Computed values

Formula, Symmetry, System, Method, net spin moment [μB per atom]
VGeSn, Fdd2, "(010) surface, 11.2 Å film", rVV10, 0.22
B2 iron monoaluminide, -, "(110) surface, 6.1 Å slab", DFT-PBE, 0.84